Simulation summary

a test of r2SCAN+U's magnetic order (no splitting calculated) predicts that CuPdO2 (I4_122, No. 98) (remark: not an altermagnet) has a mean altermagnetic splitting in HSE06 of 0.000 eV.
r2SCAN predicts that a (101)-oriented surface of BaAgCuTiSe4 (I-4, No. 82) (remark: perhaps lowered by a distortion) has a surface energy of 0.33 J/m².
r2SCAN predicts that Ti5Mn2Pd3 (R-3m, No. 166) has a volume of 15.3 Å³ per atom.
r2SCAN gives Zn3In2O4 (R3m, No. 160) a volume of 14.4 Å³ per atom.
r2SCAN+rVV10 predicts that TiGeMoS4 (P3m1, No. 156) has a net magnetic moment of 0.00 μB per atom.
r2SCAN predicts that Ba2Ni2PdO5 (I-4m2) has a largest altermagnetic splitting of 0.21 eV, a mean altermagnetic splitting of 0.049 eV and a lead of the best altermagnetic order over the best other of 49.3 meV per magnetic atom.
r2SCAN+rVV10 gives InAlNbSe5 (P1, No. 1) a formation energy of -0.85 eV per atom.
r2SCAN+U gives ZnV7O12 (P1, No. 1) (remark: the magnetic order is undecided) a net magnetic moment of 0.65 μB per atom.